Simulation summary

When the elementary step CH2* + * → CH* + H* on C54-TiSi2(111) with Si termination is calculated with rev-vdW-DF2 (remark: not checked against measurements), the reaction energy (each species adsorbed separately) is -0.03 eV.